crystal & system & method & remark & electron affinity [eV] \\
\hline
GeBi2S2Te2 & two-dimensional structure & rSCAN & doubtful & 5.14 \\
VOBr & sheet & DFT-r2SCAN & - & 5.29 \\
In8Te2Se5S & two-dimensional structure, -1.5% uniaxial strain in its plane, at right angles to a shortest lattice vector & PBE+D3(BJ) & - & 4.17 \\
PbHgSe2 & sheet, +1.5% biaxial strain in its plane & PBEsol+D3 & - & 5.40 \\
hafnium titanium tin sulfide (Hf2TiSnS8) & two-dimensional structure & SCAN & - & 5.69 \\
molybdenum ditelluride (MoTe2) & two-dimensional structure, +0.8% uniaxial strain in its plane, at right angles to a shortest lattice vector & DFT-r2SCAN & - & 3.98 \\
CdH2O2 & two-dimensional structure & DFT-PBEsol & - & 2.13 \\
Sb2STe2 & sheet, +1.5% biaxial strain in its plane & DFT (LDA) & doubtful & 4.38 \\